Simulation summary

fcc Au, +0.8% biaxial strain in the (001) plane
functional: revPBE
density of states within about 0.2 eV of the Fermi level: 0.286 states/eV per atom
mean Fermi velocity: 13.61 10⁵ m/s
energy relative to the unstrained cell: -0.189 meV/atom
mean in-plane stress, positive in tension: 0.001 GPa

hcp Cu, -2% biaxial strain in the (0001) plane
functional: PBE
density of states within about 0.2 eV of the Fermi level: 0.321 states/eV per atom
mean Fermi velocity: 10.15 10⁵ m/s
energy relative to the unstrained cell: 10.46 meV/atom
mean in-plane stress, positive in tension: -7.247 GPa

CSi9 (#44), +4.5% shear strain between [001] and [010]
functional: LDA
density of states within about 0.2 eV of the Fermi level: 0.043 states/eV per atom

BaMoO3 (#221), at 20 GPa
functional: WC
density of states within about 0.2 eV of the Fermi level: 0.327 states/eV per atom

CNNbTa (#8), -1.2% uniaxial strain along [100]
functional: PBE
density of states within about 0.2 eV of the Fermi level: 0.518 states/eV per atom
mean Fermi velocity: 3.382 10⁵ m/s
energy relative to the unstrained cell: 2.239 meV/atom
uniaxial stress, positive in tension: -5.256 GPa

NbS2Se2W (#156), -2.4% biaxial strain in the (0001) plane, other dimensions held
functional: PBE+D3(BJ)
density of states within about 0.2 eV of the Fermi level: 0.456 states/eV per atom
energy relative to the unstrained cell: 18.01 meV/atom
mean in-plane stress, positive in tension: -6.380 GPa

AgAu2 (#194)
functional: PBE
density of states within about 0.2 eV of the Fermi level: 0.252 states/eV per atom

Bi2GaTl (#156), on the lattice of InGaBi2
functional: PBEsol
density of states within about 0.2 eV of the Fermi level: 0.195 states/eV per atom

Si5W3Zr (#8)
functional: LDA (VWN)
density of states within about 0.2 eV of the Fermi level: 0.401 states/eV per atom

AlSi (#65), on the lattice of GeAl
functional: rev-vdW-DF2
density of states within about 0.2 eV of the Fermi level: 0.464 states/eV per atom
mean Fermi velocity: 13.54 10⁵ m/s

Ru2TaTi (#123), +1.5% biaxial strain in the (100) plane
functional: PBE
density of states within about 0.2 eV of the Fermi level: 0.801 states/eV per atom

As2Pt (#164)
functional: PBE+D3(BJ)
density of states within about 0.2 eV of the Fermi level: 0.412 states/eV per atom
mean Fermi velocity: 10.44 10⁵ m/s